DFT-r2SCAN run on FeLi₂Ni₉ (P4/mmm, No. 123), in the unit cell of FeNi₉Cu₂ finished: mean nearest-neighbour distance = 2.469 angstrom, mean bond length between the Li site and its 12 nearest neighbours = 2.480 angstrom
r2SCAN+D3(BJ)-ATM run on C₃H₅N₉ (P-1, No. 2) finished: me* = 2.42 m_0
HSE06+D3 run on AsFO (Cc, No. 9), +1% (100) biaxial strain finished: theoretical lowest direct bandgap = 5.643 eV, hole effective mass mh* harmonically averaged over directions = 1.638 m_0
DFT-HSE06 run on Ca₃Cu₄Sr (P3m1, No. 156), +1% axial strain in the [1-100] direction finished: theoretical VBM–CBM gap = 0.00 eV
DFT-r2SCAN run on AsGaIn₂P₂ (Immm, No. 71), pressurized to 15 GPa finished: a = 3.619 angstrom, b = 5.203 angstrom, length of lattice vector c = 11.23 angstrom, crystallographic density Dx = 6.850 g/cm3, mean nearest-neighbour distance = 2.551 angstrom, distance from indium to the closest atom in its first coordination shell = 2.618 angstrom
DFT-r2SCAN run on RuP (Pnma), at 4 GPa finished: mean atomic volume = 13.2 Å^3/atom
DFT-HSE06 run on GeNb₂Ni₂Si₃ (P4mm, No. 99), in the unit cell of Ni₂Mo₂Si₃Ge finished: theoretical VBM–CBM gap = 0.00 eV
DFT-HSE06 run on In₅LiS₄Se₄ (P-42m, No. 111), +2% axial strain in the [110] direction finished: theoretical VBM–CBM gap = 2.06 eV
MACE-MPA-0 (machine-learned potential) run on MnTiZr₆ (P-6m2, No. 187) finished: enthalpy of formation = 0.08 eV per atom
PBEsol+SOC run on C₄H₈CuN₂O₄ (P2₁/c, No. 14) finished: maximum local spin moment = 0.570 μ_B, largest absolute orbital contribution to an atom's magnetic moment = 0.052 μ_B
revTPSS run on MgO₄Ti₂ (Cmcm, No. 63) finished: density of states N(E) averaged over approximately EF ± 0.4 eV = 0.420 states/eV per atom
LAK run on O₁₂Se₄SnTi (P-1, No. 2) (remark: doubtful) finished: hole effective mass mh* harmonically averaged over directions = 2.440 m_0
PET-OMat-S (machine-learned potential) run on GePt₄Si (Pmn2₁, No. 31) finished: mean atomic volume = 15.6 Å^3/atom
WC run on Sc6In2CN (P4/mmm) (remark: doubtful: it includes the strain energy of another functional's geometry) finished: enthalpy of formation = -0.99 eV per atom
r2SCAN+D3(BJ) run on C₆H₈N₂O₂ (P2₁/c, No. 14) finished: me* = 2.61 m_0
DFT-r2SCAN run on NbNi₆V (P-6m2, No. 187) finished: mean atomic volume = 11.5 Å^3/atom
DFT-r2SCAN run on RuTa₆Zr (I4/mmm, No. 139), in the unit cell of Ta₆VRu finished: mean nearest-neighbour distance = 2.787 angstrom, mean bond length between the Zr site and its 8 nearest neighbours = 2.785 angstrom
DFT-PBEsol run on Ag2In2GaSn3 (C222), +1% biaxial strain in the (100) plane finished: mean atomic volume = 22.6 Å^3/atom
MGGAC run on MAX-phase InNZr₂, -1% axial strain in the [0001] direction finished: density of states N(E) averaged over approximately EF ± 0.2 eV = 0.401 states/eV per atom
DFT-HSE06 run on Cs₂F₆InNa double perovskite finished: bulk modulus K = 35 GPa
r2SCAN+rVV10 run on Fe₂Ni₃Pd₃ (Pmmm, No. 47) finished: Poisson's ratio (Voigt–Reuss–Hill average) = 0.313, longitudinal wave velocity of the polycrystalline aggregate = 5.625 km/s, polycrystalline shear wave velocity = 2.936 km/s, elastic-constant Debye temperature TD = 421.0 K
v2-sregTM run on ScCu3O6 (Cmmm), -1.5% uniaxial strain along [010] finished: theoretical VBM–CBM gap = 0.00 eV
SevenNet-0 (machine-learned potential) run on Cd₅HgS₃Se₂Te (Cm, No. 8) finished: mean atomic volume = 29.2 Å^3/atom
MACE-MPA-0 (machine-learned potential) run on Ag₄MgP₂ (P4₂/mnm, No. 136) finished: GH = 16.82 GPa, Young's modulus (Voigt–Reuss–Hill average) = 46.52 GPa, elastic tensor component C11 = 89.36 GPa, elastic tensor component C12 = 53.45 GPa, elastic tensor component C13 = 54.13 GPa, elastic tensor component C33 = 94.00 GPa
PBEsol+D3(BJ) run on NaS₂Sb (P4/mmm, No. 123) (remark: doubtful: it includes the strain energy of another functional's geometry) finished: total-energy difference E − E_C2/m = 48.00 meV atom⁻¹
DFT-r2SCAN run on CoMoRu (P6₃/mmc, No. 194) finished: crystallographic density Dx = 10.88 g/cm3, mean nearest-neighbour distance = 2.470 angstrom, a = 4.154 angstrom, length of lattice vector c = 5.229 angstrom, mean bond length between the Mo site and its 11 nearest neighbours = 2.619 angstrom
DFT-HSE06 run on InPd₃Sn₂ (P-6m2, No. 187), pressurized to 2 GPa finished: density of states N(E) averaged over approximately EF ± 0.2 eV = 0.296 states/eV per atom
DFT-PBEsol run on Cu₃VZr₂ (P4/mmm, No. 123) (remark: without LO-TO splitting) finished: top zone-centre optical mode = 226 cm-1
DFT-HSE06 run on Ca₂HfO₆Ti (I4/m, No. 87) finished: theoretical VBM–CBM gap = 4.61 eV
PET-OMat-S (machine-learned potential) run on Br₂CdCl₂K₂ (I4/mmm, No. 139) finished: mean atomic volume = 33.2 Å^3/atom
PBEsol+DMFT run on AlCoMn (I4mm, No. 107), in the unit cell of MnCoGa finished: theoretical VBM–CBM gap = 0.00 eV
DFT-PBEsol run on CuPtZr₄ (I422, No. 97) finished: mean atomic volume = 19.0 Å^3/atom